Calculated properties

Task: estimate the DFT-PBEsol result for wurtzite AlN with 50% Y on the cation sublattice (unstressed, one Al24Y24N48 SQS, uniform polarity inversion across the flat-layer hexagonal state).
Answer: spontaneous polarization (half the charge switched along c) 82.1 μC/cm²

Q: What does optB88-vdW//rev-vdW-DF2 give for the reaction RuO(tmm)* → Ru(tmm)* + O* on Ru(0001) (tmm: trimethylenemethane) (remark: this method puts whole depositions too far uphill)?
A: The reaction energy (each species adsorbed separately) is -0.17 eV.

Task: estimate the rev-vdW-DF2 result for an adlayer of NH on Si-terminated TaSi2(10-12) (1.53 nm² cell) (remark: not checked against measurements; the surface itself rearranges; at best metastable in rev-vdW-DF2).
Answer: mean formation energy per adsorbate (16.4 per nm², against NH3(g) and H2(g)) -0.47 eV

Task: estimate the RPBE result for off-center Cl_W in W5Si3 [I4/mcm] (4b sublattice of W) (remark: not checked against measurements).
Answer: formation energy relative to that of Cl's most stable site (extreme W-rich limit, where a native defect costs no energy) 0.25 eV, formation energy relative to that of Cl's most stable site (extreme Si-rich limit, where a native defect costs no energy) 0.20 eV and formation energy relative to that of Cl's most stable site (chemical potentials midway between their two extremes) 0.20 eV

Q: What does transition-state theory on optB88-vdW//r2SCAN+rVV10 give for the reaction Hf(MeCp)2Me(OMe) → C14H19HfO* + H* (by C-H scission; Hf(MeCp)2Me(OMe) = methoxo(methyl)bis(methylcyclopentadienyl)hafnium) at a full inhibitor layer of pyridine (bound by pyridine → C5H4N* + ½ H2; 4.7 per nm²), less one molecule per cell, on W(110) (clean surface) (1.48 nm² surface unit cell, gas-phase pressure of 10 Pa) (remark: not checked against measurements; a product has no bond to the surface, and might desorb; the reference layer relaxed to a lower form; with estimated vibrations)?
A: The log10 of the reverse rate constant in s⁻¹ (250 °C) is 8.1.

Task: estimate the transition-state theory on HSE06-D3(BJ)//r2SCAN+rVV10 result for the reaction [C2H5O]* + HfCl4 → Cl* + [C2H5O]HfCl3 at a full inhibitor layer of ethanol (bound by EtOH + OH* → C2H5O* + H2O; 4.1 per nm²), less one molecule per cell, on a-TiO2 (4.1 OH/nm²) (1.46 nm² surface unit cell, gas-phase pressure of 10 Pa) (remark: not checked against measurements; a higher saddle may lie on the way; in the adsorbed product the ligand only bridges to the surface; no saddle was found; one patch of a glass that a learned potential made; the product can fall back, so it assumes a further step that takes 1 s; the products lie above the transition state; with estimated vibrations).
Answer: log10 of the net rate per site in s⁻¹, ignoring competing reactions (150 °C) -2.1, log10 of the net rate per site in s⁻¹, ignoring competing reactions (250 °C) 0.2 and log10 of the net rate per site in s⁻¹, ignoring competing reactions (350 °C) 3.2

Q: What does PBE0-D3(BJ)//ωB97X-D3(BJ) give for the gas-phase electron-impact dissociative ionization TaO(NH2) + e⁻ → NH2⁺ + TaO + 2e⁻ (remark: not checked against measurements)?
A: The thermochemical threshold energy at 0 K is 15.22 eV.

Q: What does DFT-r2SCAN give for H in an interstitial position in cuprite (Cu2O)?
A: The distance from the H atom to its nearest neighbour, Cu (charge +1) is 1.78 Å, the distance from the H atom to its nearest neighbour, Cu (charge 0) is 1.79 Å and the distance from the H atom to its nearest neighbour, Cu (charge -1) is 1.56 Å.

Task: estimate the HSE06 on r2SCAN geometries result for an O atom (bonded to 2 Ga and 2 Zn at 1.85 to 2.43 Å) in amorphous multicomponent oxide with In, Ga and Zn cations in a mole ratio of 1:3:6 (defect-free, melt-quenched sample 4) (remark: such values missed their lab check; a learned potential made the glass).
Answer: quadrupole coupling C_Q of ¹⁷O 3.62 MHz

Task: estimate the r2SCAN+rVV10 result for Er-doped polar orthorhombic HfO2 (Pca2₁) with Er on 6.25% of cation sites and charge-compensating vacancies on 1.56% of O sites (biaxially strained (+2%) (111) film, one Hf30Er2O63 special quasi-random supercell, monodomain state, direction 1 the long axis and direction 3 the polar axis, with P measured from fluorite) (remark: not checked against measurements).
Answer: elastic constant C44 84 GPa, elastic constant C55 62 GPa and elastic constant C66 106 GPa

Task: estimate the HSE06 on r2SCAN+rVV10 geometries result for m-phase HfO2 with P21/c symmetry (pinned to the (111) surface mesh of the polar phase at +1% biaxial strain, own lowest-energy film orientation) (remark: not checked against measurements).
Answer: energy relative to the polar Pca21 film 39.5 meV per formula unit

Q: What does LAK ΔSCF on r2SCAN geometries give for an O atom (neighbours In at 2.14 Å (which has 5 O), In at 2.19 Å (6 O), In at 2.23 Å (6 O), In at 2.26 Å (6 O); 2.36 Å from the defect) at an O vacancy (charge +2; the missing O was bonded to 2 In and 1 Ga; nearest metals In at 2.1 Å, Ga at 2.5 Å, In at 2.6 Å, In at 3.2 Å and In at 3.3 Å) in indium gallium oxide (amorphous, 1 In per 1 Ga) (remark: not checked against measurements; a learned potential made the glass; includes a lasting rearrangement of the glass; without the cell's charged background, about 0.2 eV higher per unit of positive charge)?
A: The core-level O 1s binding-energy shift (relative to its element's mean in the defect-free film) is 0.43 eV.